First-principles data

Task: estimate the WC result for a neutral S-site vacancy (V(S)) (next to 3 Hg and 1 Mg) in Zn2Hg3MgS6 [#8] (36-atom supercell, referenced to the pure elements) (remark: doubtful: it includes the strain energy of another functional's geometry).
Answer: energy of formation 2.54 eV